First-principles data

Compound; Symmetry; Functional; Near-Fermi-level density of states (DOS, window half-width ≈ 0.2 eV) [states/eV per atom]; Spin polarization near the Fermi level [%]; Highest spin magnetic moment among all atomic sites [μ_B]
Cu2ZnHfO4; P-3m1; GGA-PBE; 0.567; -16.70; 0.076